Task: estimate the LAK on r2SCAN geometries result for interstitial H (charge 0; as H on metal; nearest metals Zn at 1.9 Å, Zn at 2.2 Å, Zn at 2.7 Å, Zn at 2.7 Å and Zn at 2.9 Å) in amorphous In-Zn oxide (In:Zn = 1:3) (remark: not checked against measurements; a learned potential made the glass; this form is never the stable one in HSE06).
Answer: rms EPR linewidth ΔB_rms (whole pattern, In, Ga and H hyperfine structure) 20.2 mT, residual In, Ga and H hyperfine-induced ESR width without the dominant nucleus (SD of the full spectrum about its centre) 6.4 mT and spin-density participation ratio normalised to a cell of about 150 atoms 0.031

Task: estimate the PBEsol result for Ta on Zr's site next to a vacancy of Zr in monoclinic ZrO2 [P21/c] (in the lowest form on its migration path) (remark: a rival form or path lies close; not checked against measurements).
Answer: relaxation volume at charge -3, Fermi level at the top of the valence band 6.0 Å³ and relaxation volume ΔV_rel of the -3 charge state, Fermi energy at the conduction band edge 3.2 Å³

Task: estimate the r2SCAN+rVV10 result for the reaction O-H* + SiMe3(NMe2) → O-SiMe3* + HNMe2 (first ligand exchange) on Si(111), with one OH on each top Si atom (1.15 nm² surface cell).
Answer: zero-point energy correction to the activation energy from the adsorbed state 0.05 eV, zero-point energy correction to the transition-state energy relative to the separated reactants 0.04 eV, ZPE(adsorbed state before reaction) − ZPE(separated reactants) 0.00 eV and change in zero-point energy from the separated reactants to the separated products 0.06 eV

Q: What does LAK give for hexagonal Mg-Tl compound Mg2Tl [P-62m, hexagonal] (r2SCAN-relaxed structure)?
A: The Fermi velocity averaged over the Fermi surface is 9.56 ×10⁵ m/s.

Q: What does PBEsol give for a B substitutional on Zn in ZnInGaO4 [R3m, #160] (ordered cell, defect charge +1) (remark: its small supercell probably lowers the symmetry)?
A: The distance between B and its 5th closest O neighbour is 2.83 Å and the spring constant along the line from boron to the 5th closest oxygen atom is -0.6 eV/Å².

Task: estimate the r2SCAN result for an As_O center in baddeleyite-type HfO2 (O site with Hf coordination number 3 and average bond distance 2.08 Å, supercell moment 1 μB for charge 0, 0 μB for charge -1) (remark: one charge is never the lowest (negative U); such values missed their lab check).
Answer: PL band width W(0 K) for electron capture by the 0 state 0.48 eV

Q: What does rev-vdW-DF2 give for the reaction SiH4* + Cl* → SiH3* + HCl* on Rh(111) precovered with 4.0 Cl per nm² (surface cell area 1.01 nm²) (remark: this method missed its lab check on clean surfaces' barriers; an adsorbed state may be short-lived; it may split as it lands; the saddle has no imaginary mode on a rigid slab; a lower path, on which other bonds change too, may exist; DFT didn't follow the whole path)?
A: The E_act vs. separately adsorbed reactants is 0.22 eV.

Task: estimate the ωB97M-V//ωB97X-D3(BJ) result for the gas-phase dissociation AlCpH⁻ (rearranged) → AlH⁻ + Cp (remark: not checked against measurements).
Answer: 0 K dissociation energy 3.17 eV